bare RuAl (110) substrate, surface Ru atom (bonded to 6 Al and 4 Ru, and to N of the adsorbate; 0.2 Å above the adsorbate-free surface's top heavy atom; one of 2 alike) beside intact adsorbed SiH(NMe2)3, coverage 1.00 per nm²
functional: r2SCAN ΔSCF on r2SCAN+rVV10 geometries
remark: its lab check passed, but had no case like this; at best metastable, as a reacted form is lower
ΔBE(Ru 3d5/2) vs. the substrate peak: 0.16 eV
initial-state component of the Ru 3d5/2 binding energy shift with respect to the substrate line: 0.27 eV
ΔBE_final(Ru 3d5/2) vs. substrate peak: -0.11 eV